- sodium nickel antimonide (NaNiSb₂) (P3̄m1): DFT (PBEsol) formation energy per atom -0.3 eV atom⁻¹
- AlNCl4 (C2/m): rev-vdW-DF2 formation energy per atom -1.2 eV atom⁻¹
- antiperovskite Ti₃InN: r2SCAN meta-GGA formation energy per atom -1.0 eV atom⁻¹
- lead bismuth oxide (Pb₂BiO₂) (C2/m): rev-vdW-DF2 formation energy per atom -0.9 eV atom⁻¹
- KNa₂BP₂ (P4₂/mnm): r2SCAN+rVV10 formation energy per atom -0.4 eV atom⁻¹
- Lu6FeSb2 (P-62m): DFT (PBEsol) formation energy per atom -0.6 eV atom⁻¹
- CrSiSe₃ (R3̄): r2SCAN+rVV10 formation energy per atom -0.7 eV atom⁻¹
- Li3MgPb4 (Im-3m): r2SCAN meta-GGA formation energy per atom -0.3 eV atom⁻¹